Formula	Case	Theory	Remark	Fermi level above the amorphous In$_{3}$GaZn$_{2}$O$_{8}$ VBM at which charge states +1 and 0 have equal formation energy [eV]
N_O-H complex near the a-Al$_{2}$O$_{3}$/a-In$_{3}$GaZn$_{2}$O$_{8}$ interface	6.9 Å into the amorphous In3GaZn2O8 from interface 1	r²SCAN	one site in one model; a metastable level in HSE06; the glass itself may hold the carrier; the same calculation in HSE06 missed its lab check	0.25